1. K2NaCdF6 [I4/m]: r2SCAN meta-GGA lattice parameter a 5.984 Å, lattice parameter c 8.732 Å
2. orthorhombic MgPdCuO4 [Imma]: r2SCAN meta-GGA lattice parameter a 5.754 Å, length of lattice vector b 5.963 Å, lattice parameter c 9.009 Å
3. monoclinic Ca2La3Ir2 [C2/m]: r2SCAN meta-GGA lattice parameter a 12.90 Å, length of lattice vector b 3.988 Å, lattice parameter c 9.420 Å, density ρ 6.878 g/cm³, average nearest-neighbor distance 2.952 Å, conventional unit cell angle β 118.6 degrees
4. NaCl-type SnSe, Nb atom occupying a Sn lattice site, 12.5% Nb-doped: r2SCAN meta-GGA lattice parameter a 5.953 Å, average of the 6 shortest interatomic distances from the doping site 2.836 Å, relative change in volume per atom -3.048 %